DFT results

[PBEsol on HSE06 geometries] beta-Si3N4, Si vacancy, charge -3, spin 1/2, about Cs symmetry, nucleus: N with 2 Si at 1.66 Å, 2.64 Å from the atom with the most spin: isotropic hyperfine parameter A_iso of ¹⁴N = 39.1 MHz, ¹⁴N dipolar HFCC A_dip (A∥ = A_iso + 2A_dip) = 8.03 MHz, quadrupolar coupling constant CQ for nitrogen-14 = -1.82 MHz, site spin magnetisation (Voronoi-cell integration) = 0.175 electrons
[HSE] hexagonal GaN, Mn-on-Ga substitution, charge 0, spin 2, about C3v symmetry, nucleus: N with 4 Ga at 1.94 to 1.95 Å, 4.92 Å from the atom with the most spin, mean of 6 alike: isotropic hyperfine parameter A_iso of ¹⁴N = 0.57 MHz, ¹⁴N dipolar HFCC A_dip (A∥ = A_iso + 2A_dip) = 0.11 MHz, quadrupolar coupling constant CQ for nitrogen-14 = -0.14 MHz, η = 0.49, site spin magnetisation (Voronoi-cell integration) = 0.005 electrons, PAW-sphere s spin population of the atom = 0.001 electrons